| Formula | Space group | Case | Theory | Remark | Result | experiment |
|---|---|---|---|---|---|---|
| CeTeH | P63/mmc | - | MACE-MPA-0 (machine-learned potential) | - | lowest ω_opt(Γ) (< 0 if imaginary) 87.15 cm-1 | - |
| ordered Zn0.5Cd0.5Ga2O4 | C2/m, No. 12 | strained +2.4% in shear between [001] and [010] | GGA-PBEsol | - | lowest ω_opt(Γ) (< 0 if imaginary) 72.75 cm-1 | - |
| GaZnBa | P-6m2, No. 187 | - | r²SCAN | - | lowest ω_opt(Γ) (< 0 if imaginary) 76.97 cm-1; 300 K electron mean free path 3.443 nm | - |
| ordered Mg0.25Zn0.75Te | P-4m2, No. 115 | - | r²SCAN | - | lowest ω_opt(Γ) (< 0 if imaginary) 44.12 cm-1; orientation-averaged phonon thermal conductivity at room temperature 12.78 W/(m·K); lattice thermal conductivity perpendicular to the c axis at room temperature 13.88 W/(m·K); c-axis lattice thermal conductivity at room temperature 10.57 W/(m·K); average κL at room temperature (isotopically pure) 13.23 W/(m·K) | - |
| AlZn3Mg2 | R-3m, No. 166 | ε_biax = +0.8% in the (0001) plane | GGA-PBEsol | - | lowest ω_opt(Γ) (< 0 if imaginary) 68.42 cm-1 | - |
| Pd3Sc2Mg | P4/mmm, No. 123 | - | HSE06 | - | lowest ω_opt(Γ) (< 0 if imaginary) 81.66 cm-1 | - |
| Ni7Ge | Fm-3m | +1.2% biaxial strain in the (001) plane | GGA-PBEsol | - | lowest ω_opt(Γ) (< 0 if imaginary) 111.2 cm-1 | - |
| CuAgBa2Te2F2 | P-4m2, No. 115 | at a pressure of 2 GPa | r²SCAN | - | lowest ω_opt(Γ) (< 0 if imaginary) 13.62 cm-1; orientationally averaged electronic relative permittivity εr,∞ 5.985; direction-averaged n(0) 2.446 | - |
| ZnFr2F4 | I4/mmm, No. 139 | - | HSE06 | - | lowest ω_opt(Γ) (< 0 if imaginary) 45.68 cm-1 | - |
| Mg2CdSnS4 | R3m | on the lattice of Mg2CdZnS4 | PET-MAD-S 1.6 (machine-learned potential) | - | lowest ω_opt(Γ) (< 0 if imaginary) 74.38 cm-1 | - |
| In2HgCu2Se5 | Cm, No. 8 | - | GGA-PBEsol | - | lowest ω_opt(Γ) (< 0 if imaginary) 25.93 cm-1 | - |
| brookite titanium dioxide | Pbca, No. 61 | +1.6% strain along [001], no Poisson relaxation | GGA-PBEsol | - | lowest ω_opt(Γ) (< 0 if imaginary) 109.4 cm-1; orientationally averaged electronic relative permittivity εr,∞ 7.024; direction-averaged n(0) 2.650 | unstrained TiO2 (brookite, Pbca): refractive index 2.7; unstrained TiO2 (rutile, P42/mnm): electronic permittivity 7.37 (weighted mean over directions) |
| ordered Mg0.5Cd0.5PtO3 | R3, No. 146 | - | MACE-MPA-0+D3(BJ) (machine-learned potential) | - | lowest ω_opt(Γ) (< 0 if imaginary) 100.4 cm-1 | - |
| Cu3PS4 | Pmn21 | -0.5% biaxial strain in the (010) plane | GGA-PBEsol | - | lowest ω_opt(Γ) (< 0 if imaginary) 66.20 cm-1 | - |
| AlGaNiCu | P4mm, No. 99 | - | GGA-PBEsol | - | lowest ω_opt(Γ) (< 0 if imaginary) 131.1 cm-1; phonon contribution to the basal-plane electrical resistivity at room temperature 7.805 uOhm cm; phonon contribution to the c-axis resistivity at room temperature 9.553 uOhm cm; electron-phonon interaction constant lambda 0.322; 300 K electron mean free path 14.46 nm | - |
| ScSbS2 | P1 | - | PET-MAD-S 1.6 (machine-learned potential) | doubtful | lowest ω_opt(Γ) (< 0 if imaginary) 36.95 cm-1 | - |
| CaMg2PAs | P3m1 | - | LDA | - | lowest ω_opt(Γ) (< 0 if imaginary) 137.5 cm-1; orientationally averaged electronic relative permittivity εr,∞ 8.776; direction-averaged n(0) 2.962 | - |
| ordered LiIn0.5Al0.5Se2 | I-4, No. 82 | - | HSE06 | - | lowest ω_opt(Γ) (< 0 if imaginary) 72.97 cm-1 | - |
| SnZn2Te2Se2 | P2, No. 3 | at a pressure of 4 GPa | N12 | - | lowest ω_opt(Γ) (< 0 if imaginary) 49.67 cm-1 | - |
| Mo2ZrSi6 | C222, No. 21 | - | PET-MAD-S 1.6 (machine-learned potential) | - | lowest ω_opt(Γ) (< 0 if imaginary) 165.1 cm-1 | - |
| Hg2Rh3Sb | P-3m1, No. 164 | - | SevenNet-l3i5 (machine-learned potential) | - | lowest ω_opt(Γ) (< 0 if imaginary) 34.64 cm-1 | - |
| ordered Cd0.25Zn0.75Se | P-4m2, No. 115 | ε_biax = -0.75% in the (110) plane | Stillinger-Weber (force field) | - | lowest ω_opt(Γ) (< 0 if imaginary) 61.09 cm-1 | - |
| Sn4Mn | Im-3m, No. 229 | - | MACE-MPA-0 (machine-learned potential) | - | lowest ω_opt(Γ) (< 0 if imaginary) 26.40 cm-1 | - |
| ordered InAs0.25P0.75 | Pm-3m, No. 221 | - | HSE06 | - | lowest ω_opt(Γ) (< 0 if imaginary) 45.59 cm-1 | - |